Simulation summary

Bi3GeS6 in Cmc2_1 was studied in r²SCAN+rVV10, where its calculated band gap equals 0.00 eV.

F24MnTi7 in P-1 was studied in r²SCAN+U, where its shear modulus equals 24 GPa and its Young's modulus equals 47 GPa.

ZnBeSi2N4 in Pc was studied in HSE, where its calculated band gap equals 5.93 eV.

Within r²SCAN, a neutral Pd vacancy defect in AlPd3Ti in Cmcm (Pd-rich) is found to have a formation energy of 1.60 eV.

SiZr2 in P-62m was studied in r²SCAN, where its energy of the cheapest swap of two unlike atoms equals 3.43 eV.

Within r²SCAN+rVV10, As16Ba12HfNa15 in P1 is found to have a volume of 28.1 Å³ per atom.

Within r²SCAN, Pt5Y in P6/mmm is found to have a shear modulus of 81 GPa and a Young's modulus of 215 GPa.

Within r²SCAN, Fe5In2Si in I4/mmm is found to have a volume of 14.0 Å³ per atom.

The (001) surface of Ba4ZnSi3 in Pmm2 was studied in RPBE (remark: on the first side of (001), next to Ba and Zn), where its barrier to splitting gaseous H2 in RPBE equals 0.285 eV, its transition-state energy for splitting H2 in RPBE equals 0.29 eV and its energy of H2's fragments side by side in RPBE equals -0.49 eV.

Within r²SCAN, Be4TaZr in F-43m is found to have a volume of 12.3 Å³ per atom.

Within the study of doping limits (r²SCAN, against HSE06's band edges), AgO2Sm in R-3m is found to have a n-type doping limit below the conduction-band bottom of 1.48 eV and a p-type doping limit above the valence-band top of 0.53 eV.

Within r²SCAN, the (10-11) surface of CaNi2F6 in P-31m is found to have an ionization energy of 6.53 eV.

Within a hydrogen-like model (on r²SCAN+rVV10's band mass), a substitutional N impurity at the Te site in AsBiTe3 in P2_1/m (remark: a hydrogen-like estimate) is found to have a defect's deepest level, from the nearer band edge of 0.00 eV and a N's acceptor level above the valence-band top of 0.00 eV.

PaNi3 in R-3m was studied in r²SCAN, where its density equals 12.19 g/cm³, its energy above competing phases equals 13 meV/atom, its cohesive energy equals 5.47 eV/atom and its states at Fermi level equals 0.95 per eV per atom.

Within r²SCAN, TiZn2Zr in P4/mmm is found to have a bulk modulus of 119 GPa.

Within r²SCAN+rVV10, AsCuTl in P4/nmm is found to have a formation energy of -0.01 eV per atom.

Al2Mg2Po5 in P-3m1 was studied in r²SCAN+rVV10, where its shear modulus equals 15 GPa and its Young's modulus equals 39 GPa.

CaN2Zr in R-3m was studied in r²SCAN, where its magnetic moment equals 0.00 μB per atom.

GaIn5Mg4 in P-1 was studied in r²SCAN+rVV10, where its formation energy equals -0.09 eV per atom.

A C interstitial defect in Ge2Hf3 in P4/mbm was studied in r²SCAN, where its binding energy of one added C atom equals 1.04 eV, its volume that one added C atom takes up equals 3.3 Å³ and its change of the cell's net moment with one C atom added equals 0.00 μB.

The (01-12) surface of Co2Pd3 in R-3m was studied in r²SCAN, where its surface energy equals 1.60 J/m².

orthorhombic perovskite O3PbSr was studied in HSE, where its magnetic moment equals 0.00 μB per atom.

A neutral Se vacancy defect in AsErSeZn in P4/nmm (Se-rich) was studied in r²SCAN, where its formation energy equals 5.04 eV.

BaCuSn3 in I4mm was studied in r²SCAN, where its formation energy equals -0.42 eV per atom.